the surface step SiHOC(CH$_{3}$)(CHC(CH$_{3}$)(O))* → SiOC(CH$_{3}$)(CHC(CH$_{3}$)(O))* + H* on the Mo(110) surface was studied in harmonic transition-state theory on optB88-vdW//rev-vdW-DF2 (remark: the same calculation in rev-vdW-DF2 missed its lab check on barriers), where its log10 of the forward rate constant in s⁻¹ (200 °C) equals 9.3, its log10 of the forward rate constant in s⁻¹ (300 °C) equals 9.9, its log10 of the forward rate constant in s⁻¹ (400 °C) equals 10.4 and its log10 of the backward rate constant in s⁻¹ (300 °C, per site at unit coverages) equals 8.8. the reaction Ru(C6H6)(chd)* → Ru(C6H6)* + chd* on Ru(0001) precovered with 1.3 chd per nm² (1.59 nm² cell, chd: 1,3-cyclohexadiene) was studied in harmonic transition-state theory on optB88-vdW//rev-vdW-DF2 (remark: the same calculation in rev-vdW-DF2 missed its lab check on clean surfaces' barriers; the search may have missed a lower arrangement of the layer; only an estimate, as no saddle converged; may be too fast, as any rise to the separated fragments isn't counted), where its log10 of the forward rate constant in s⁻¹ (200 °C) equals -19.4, its log10 of the forward rate constant in s⁻¹ (300 °C) equals -13.5, its log10 of the forward rate constant in s⁻¹ (400 °C) equals -9.3 and its log10 of the reaction probability per collision from the gas (300 °C, if the layer doesn't block it) equals -20.2.